Tm3S4(201) slab (space group C2/m, no. 12); r²SCAN+rVV10; work function 3.46 eV